## SrCa₂Te₃ (Immm)
hybrid DFT (HSE06) results
volume: 34 Å³ per atom

## SrNiAgGe (P4/nmm)
DFT-PBEsol results
formation energy: -0.3 eV per atom

## BiGaO₃ (Pmc2₁), Sn_Bi, on 1 of 6 sublattice sites
DD-RSH-CAM results
computed gap between filled and empty levels: 1.948 eV
net spin moment of the cell: 1 μB
largest spin moment on one atom: 0.188 μB

## Ca₃Ag₂F₈ (P2/m)
r²SCAN+D3(BJ)-ATM results
mean electron effective mass: 0.98 electron masses

## ScInGaN₃ (P3m1), Zr_Sc (site 2 of 2), on 1 of 6 sublattice sites
DFT-PBEsol results
substitution energy: 0.9 eV

## α-LiBi, Sb_Bi, on 1 of 16 sublattice sites
SCAN results
remark: doubtful: it includes the strain energy of another functional's geometry
substitution energy: 0.0 eV

## InGaAsSb (Pmn2₁)
hybrid DFT (HSE06) results
remark: doubtful: the run may have ended in a false, metastable or unconverged electronic or spin state
computed gap between filled and empty levels: 0.000 eV

## Ni3Cu2Ga (Cmmm)
hybrid DFT (HSE06) results
remark: doubtful: it includes the strain energy of another functional's geometry
formation energy: -0.1 eV per atom

## NbW₃Se₆Te₂ (P3m1), S_Te (site 1 of 2), on 1 of 8 sublattice sites
r²SCAN+rVV10 results
lattice constant a: 3.387 Å
lattice constant c: 26.55 Å
mean distance from the doped site to its 3 nearest neighbours: 2.409 Å
change in volume per atom: -0.784 %

## Sn2Se3Te (Pmn21), sheet, 1 layer
r²SCAN+D3(BJ) results
remark: doubtful
ionization potential: 5.5 eV

## MgZn3Se3Te (R3m), (11-20) surface, 6.2 Å film
hybrid DFT (HSE06) results
surface energy: 0.4 J/m²

## TiMo₃ (Cmmm)
DFT (r2SCAN) results
remark: doubtful: the average over energy may be far from the value at the Fermi level itself, and can even change the other way
density of states within about 0.4 eV of the Fermi level: 0.812 states/eV per atom

## Al3Ga5N4P4 (P1)
PET-MAD-S 1.6 (machine-learned potential) results
bulk modulus: 120 GPa

## Al₂CO (I4̄2d)
DFT-PBEsol results
elastic constant C13: 121.4 GPa
elastic constant C33: 263.4 GPa
elastic constant C44: 120.9 GPa
Poisson's ratio (Hill average): 0.289

## TiW₂ (I4/mmm), (001) slab, 9.5 Å thick film
DFT-PBEsol results
density of states within about 0.2 eV of the Fermi level: 1.683 states/eV per atom

## La₄PSeS₂ (I4̄m2)
SevenNet-l3i5 (machine-learned potential) results
volume: 27 Å³ per atom